Compound & Symmetry & Theory & Calculated bandgap energy [eV] \\
\hline
Cs$_2$AsCl$_5$ & Cmcm, orthorhombic & r2SCAN+rVV10 & 2.87 \\